Calculated properties

compound & symmetry & case & functional & remark & result \\
\hline
elpasolite Cs2NaScF6 & Fm-3m, no. 225 & interstitial F, in the growth that favours it most & r²SCAN with HSE06 band edges & - & formation energy with Fermi level in mid gap 0.29 eV \\
monoclinic Co2Ni2Rh & C2/m, no. 12 & - & r²SCAN+SOC & - & magnetic anisotropy constant 0.34 MJ/m³; magnetic anisotropy energy 0.031 meV per magnetic atom; magnetic anisotropy field 0.67 T; magnetic hardness parameter 0.51; bound on the energy product 327 kJ/m³ \\
Ti3GeO8 & C222 & interstitial Ge, in the growth that favours it most & r²SCAN with HSE06 band edges & further charges may be stable & formation energy with Fermi level in mid gap -3.03 eV \\
tetragonal Zr4FeAl & P4/mcc, no. 124 & - & r2SCAN & - & mean spins with what they induce (Fe) 1.13 μB \\